Simulation summary

BiSbSTe2 in R3m, +1% biaxial strain in the (0001) plane by PBE+D3(BJ) => ε⊥ (normal to the (0001) plane) -1.136 %